According to GW (G₀W₀@PBE), monoclinic C1 O6 Si2 (#5) has a calculated band gap of 9.21 eV.
In experiments on unstrained SiC (β (cubic, diamond-type), F-43m), the band gap is 2.2 eV. At the LDA level, zinc-blende SiC (+2.4% strain applied along the [001] axis) shows a calculated band gap of 1.17 eV.
According to PBE, rhombohedral F1 N1 Sr2 (#166) (remark: doubtful) has a harmonic average of the effective mass of holes over crystal directions of 2.791 m_0.
According to r2SCAN, tetragonal barium strontium zirconium oxide (BaSrZr2O6) (#123) has a calculated band gap of 3.80 eV.